- beta-Si3N4, C–Ti defect pair (C_{Si}–Ti_{Si}), charge -2, atom: C with 3 N at 1.41 to 1.53 Å and 1 Ti at 2.19 Å, part of the defect: r²SCAN (remark: the ground state's spin is unsure) Bader charge of C (ground state) 0.78 e
- Ni at the coincidence interface of Cu(001) with TiN(001), one solute atom per 0.83 nm², matched at 13:9 surface cells, rotated by 33.7°, TiN strained by 1.5% and 1.5%: r²SCAN (remark: not checked against measurements; an idealized interface, with no sites tried inside the TiN) segregation energy from a substitutional site in bulk Cu (negative if bound) (most stable site) -0.37 eV
- HCHO* → CH2* + O* on Ru(0001) already carrying 2.9 × 10¹⁴ PF3/cm², A = 1.02 nm²: harmonic transition-state theory on rev-vdW-DF2 (remark: this method missed its lab check on clean surfaces' barriers) log10 of the forward rate constant in s⁻¹ (200 °C) 4.6, log10 of the forward rate constant in s⁻¹ (300 °C) 6.1, log10 of the forward rate constant in s⁻¹ (400 °C) 7.2, log10 of the backward rate constant in s⁻¹ (300 °C, per site at unit coverages) -3.8
- gaseous ZrMe3, name: trimethylzirconium: G0W0@ωB97X-D3(BJ)//ωB97X-D3(BJ) (remark: not checked against measurements) binding energy of occupied level 7 (counted from the highest, with levels of like energy grouped) 36.1 eV, binding energy of occupied level 8 (counted from the highest, with levels of like energy grouped) 36.6 eV
- otherwise unpassivated GaSb(110) surface, reaction PH3(g) + CH3* → PH2* + CH4(g) (exchange with a surface group; the molecule's H atom bonds to the surface group's C atom, and the rest of the molecule stays on the surface) at a surface Ga atom, next to an H-covered Sb atom, in-plane cell area 1.58 nm²: HSE06-D3(BJ)//r2SCAN+rVV10 (remark: not checked against measurements) activation barrier (from the adsorbed state) 1.30 eV, transition-state energy (relative to the separated reactants) 0.27 eV, reverse barrier (from the adsorbed products) 1.37 eV
- pristine Al(111) surface, reaction Et* + H* → C2H6 (ligand's removal by adsorbed hydrogen; following C2H6 → Et* + H*), surface supercell of 1.10 nm²: r2SCAN+rVV10 H-C distance at the transition state (a bond that the reaction forms) 1.62 Å, H-Al distance at the transition state (a bond that the reaction breaks, shorter of two) 1.97 Å, H-Al distance at the transition state (a bond that the reaction breaks, longer of two) 2.51 Å, C-Al distance at the transition state (a bond that the reaction breaks) 2.23 Å, lower bound on the transition state's imaginary frequency 1249 cm-1
- aqueous [Fe(C6H12NO4)(H2O)2]²⁺, distorted octahedral, sextet, ligand bound by 2 alcohol OH, 1 amine N and 1 carboxyl O, protonated at coordinated alcohol O ×2; ligand, in any protonation state: bicinate: ωB97M-V/SMD//B3LYP-D4 with no outer waters HOMO energy -10.312 eV, LUMO energy (may be a diffuse state) -1.900 eV, continuum solvation energy -907.0 kJ/mol, dipole moment (about the center of mass) 16.39 D
- C2H5 + O → CH3CH + OH reaction with all species adsorbed on Rh(100): harmonic transition-state theory on r2SCAN+rVV10//rev-vdW-DF2 (remark: the same calculation in rev-vdW-DF2 missed its lab check on barriers) log10 of the forward rate constant in s⁻¹ (200 °C, per site at unit coverages) 3.5, log10 of the forward rate constant in s⁻¹ (300 °C, per site at unit coverages) 5.0, log10 of the forward rate constant in s⁻¹ (400 °C, per site at unit coverages) 6.1, log10 of the backward rate constant in s⁻¹ (300 °C, per site at unit coverages) 1.8
- ordered Hf0.5Zr0.5O2 in Cmmm, Sc substituting for Zr (Sc_{Zr}), under the most favourable growth conditions for the dopant, Δμ_Sc = -8.01 eV and Δμ_Zr = -9.04 eV relative to the elemental phases: r2SCAN with HSE06 band edges + a polaron self-interaction correction (remark: the host itself is unstable; the chemical potentials are unsure; not checked against measurements) formation energy with Fermi level at valence band top (charge 0) 1.67 eV
- IrAl in Pm-3m, interstitial He, most stable site, He next to 1 Al, He taken from He gas: r²SCAN (remark: not checked against measurements; the real crystal is probably full of vacancies, unlike this ideal one) solution energy (without zero-point energy) 5.91 eV, solution energy (with zero-point energy) 6.05 eV
- amorphous SiO2 film on amorphous InGaZnO4, O atom (bonded to 1 H at 1.01 Å, 1 Zn at 2.09 Å and 2 In at 2.14 to 2.21 Å; bonded to the added H; 2.3 Å into the amorphous InGaZnO4 from the interface) at a Ga vacancy with added 2 H (charge -1; 2.4 Å into the amorphous InGaZnO4 from the interface) in a stack: r2SCAN ΔSCF on HSE06 geometries (remark: atoms' shifts narrowly missed their lab check; one small model of the interface; includes a wider rearrangement of the stack; atoms move off their sites) core-level O 1s binding-energy shift (relative to the mean line inside the amorphous InGaZnO4 without the defect) 0.93 eV
- ZnInGaO4 in R3m, Sc substituting for Zn (Sc_{Zn}), ordered model, q = +1, n_def = 1×10²⁰ cm⁻³, without phonon-carrier scattering: r2SCAN + T-matrix and Boltzmann transport (remark: this method missed its lab check on dopants that give free carriers; the defect's scattering is probably a little low; the real, disordered material conducts heat much less well) mean phonon-defect scattering rate (0.5 THz) 0.0035 ns⁻¹, mean phonon-defect scattering rate (1 THz) 0.046 ns⁻¹, mean phonon-defect scattering rate (1.5 THz) 0.24 ns⁻¹, mean phonon-defect scattering rate (2 THz) 0.91 ns⁻¹
- wurtzite AlN, B–Li defect pair (B_{Al}–Li_{Al}), charge 0, spin 1, about C1 symmetry, nucleus: Al with 4 N at 1.87 to 1.96 Å, 1.96 Å from the atom with the most spin: HSE quadrupole coupling eQVzz/h of ²⁷Al 6.27 MHz, field-gradient asymmetry η 0.41, net spin on the atom (in its Voronoi cell) -0.001 electrons, net s spin on the atom (in its PAW sphere) -0.003 electrons, net p spin on the atom (in its PAW sphere) -0.005 electrons, net d spin on the atom (in its PAW sphere) 0.003 electrons
- wurtzite GaN in P63mc, Pb on Ga's site, charge 0, spin 1/2, about C3v symmetry, nucleus: Ga with 4 N at 1.93 to 1.95 Å, 6.78 Å from the atom with the most spin, mean of 6 alike: DD-PBE0 on HSE06 geometries quadrupole coupling eQVzz/h of ⁶⁹Ga 3.81 MHz, net spin on the atom (in its Voronoi cell) 0.001 electrons
- Ti(CH3CH(CH3)O)4 adsorbed on Si-terminated C54-TiSi2(111) precovered with 8.8 Si per nm², A = 1.82 nm²: r2SCAN+rVV10//rev-vdW-DF2 (remark: the same calculation in rev-vdW-DF2 missed its lab check on clean surfaces; the search may have missed a lower arrangement of the layer; the clean surface was searched harder than the layer; it binds differently on the clean surface) change in adsorption energy from the clean surface (positive if weaker) 0.19 eV
- amorphous In-Ga-O with In:Ga = 3:1, In atom (with a share of the trapped electrons; neighbours O at 2.10, 2.25, 2.26 and 2.44 Å; nearest metal In at 3.04 Å; 1.68 Å from the defect) at an O vacancy (charge 0; the missing O was bonded to 4 In; nearest metals In at 1.7 Å, In at 2.3 Å, In at 2.6 Å, In at 2.7 Å and Ga at 2.9 Å): r²SCAN (remark: not checked against measurements; a learned potential made the glass; it may ionize in a larger cell; with the core hole its sign may differ) initial-state In 1s binding-energy shift (relative to its element's mean in the defect-free film) 0.20 eV, initial-state In 1s binding-energy shift (relative to the same atom without the defect) 0.35 eV